Calculated properties

We ran r²SCAN on r²SCAN+rVV10 geometries on a freestanding (100)-oriented HfO2 thin film 6 cation layers thick, cut from the ferroelectric orthorhombic Pca2_1 phase (polar axis [001], bare (1×2) slab, 2 Dy on Hf sites and 1 oxygen vacancy per 51 Å², dopants in the topmost cation layer) (remark: not checked against measurements; the doped film is only metastable) and found that its E_sol(Dy) per Dy, bixbyite Dy2O3 absorbed, monoclinic HfO2 expelled is 0.147 eV per Dy and its doping-induced shift of the dopant-side vacuum level relative to the far-side vacuum level is -1.06 eV.